DFT results

With rev-vdW-DF2, we obtain for the reaction CN* → C* + N* on Al/Ru-terminated RuAl(110) (remark: the surface itself rearranges) a C-N distance in the transition state (breaking bond) of 1.74 Å, a magnitude of the transition state's imaginary frequency (rigid slab) of 299 cm-1, a net Bader charge on the adsorbate in the transition state of -2.20 e and a zero-point correction to the forward barrier of -0.04 eV.